Simulation summary

At the DFT-LDA level, a 5-layer stack of GaSe in AbbA BccB CaaC AbbA BccB stacking (sites labeled bottom to top, uppercase for anions and lowercase for cations) (remark: not checked against measurements) shows a difference in mean electrostatic potential at the atomic sites (layer 2 minus layer 1, counted from the bottom) of -20.3 mV, a difference in mean electrostatic potential at the atomic sites (layer 3 minus layer 2, counted from the bottom) of -28.8 mV, a difference in mean electrostatic potential at the atomic sites (layer 4 minus layer 3, counted from the bottom) of -30.6 mV and a difference in mean electrostatic potential at the atomic sites (layer 5 minus layer 4, counted from the bottom) of -41.5 mV.
According to rev-vdW-DF2 with spin-orbit coupling, a 4-layer stack of H-MoTe2 in AbA CaC AbA BcB stacking (sites labeled bottom to top, uppercase for anions and lowercase for cations) (remark: not checked against measurements) has a difference in mean electrostatic potential at the atomic sites (layer 2 minus layer 1, counted from the bottom) of 62.2 mV, a difference in mean electrostatic potential at the atomic sites (layer 3 minus layer 2, counted from the bottom) of -56.1 mV and a difference in mean electrostatic potential at the atomic sites (layer 4 minus layer 3, counted from the bottom) of -65.3 mV.
At the rev-vdW-DF2 with spin-orbit coupling level, a 5-layer stack of WSe2 in AbA BaB CbC BcB CbC stacking (sites labeled bottom to top, uppercase for anions and lowercase for cations) (remark: not checked against measurements) shows a difference in mean electrostatic potential at the atomic sites (layer 2 minus layer 1, counted from the bottom) of 10.7 mV, a difference in mean electrostatic potential at the atomic sites (layer 3 minus layer 2, counted from the bottom) of 51.0 mV, a difference in mean electrostatic potential at the atomic sites (layer 4 minus layer 3, counted from the bottom) of 0.4 mV and a difference in mean electrostatic potential at the atomic sites (layer 5 minus layer 4, counted from the bottom) of -9.3 mV.
At the HSE06 on r2SCAN+rVV10 geometries level, a 5-layer stack of BN in Ab Bc Ca Ab Ba stacking (sites labeled bottom to top, uppercase for anions and lowercase for cations) (remark: not checked against measurements) shows a difference in mean electrostatic potential at the atomic sites (layer 2 minus layer 1, counted from the bottom) of 133.4 mV, a difference in mean electrostatic potential at the atomic sites (layer 3 minus layer 2, counted from the bottom) of 118.7 mV, a difference in mean electrostatic potential at the atomic sites (layer 4 minus layer 3, counted from the bottom) of 115.2 mV and a difference in mean electrostatic potential at the atomic sites (layer 5 minus layer 4, counted from the bottom) of -18.1 mV.